When a neutral W interstitial in WSn3S5Se3 (Cm) (24-atom cell) is calculated with PBEsol, the electronic density of states near the Fermi level (within about 0.4 eV) is 0.321 states/eV per atom.